Simulation summary

the transition state of the gas-phase oxidative addition WCp2 + HBr → WHCp2Br, singlet path by ωB97X-D3(BJ) => bond-breaking Br···H distance 1.44 Å, Mayer bond order of the breaking Br–H bond 0.89, r(W–Br) for the bond being formed 2.68 Å, MBO of the forming W–Br bond 0.46, r(W–H) for the bond being formed 2.76 Å, MBO of the forming W–H bond 0.06
first-order saddle point along the gas-phase oxidative-addition pathway from Pt(CH2CHCH2)2 + HBr to PtH(CH2CHCH2)2Br, singlet reaction channel by ωB97X-D3(BJ) => bond-breaking Br···H distance 1.93 Å, Mayer bond order of the breaking Br–H bond 0.32, r(Pt–Br) for the bond being formed 2.71 Å, MBO of the forming Pt–Br bond 0.44, r(Pt–H) for the bond being formed 1.60 Å, MBO of the forming Pt–H bond 0.57